DFT results

Within GIPAW in r2SCAN-L, on the structure from r2SCAN, MgLi2GeO4 (space group #31) is found to have a shift of ²⁵Mg of 39.3 ppm.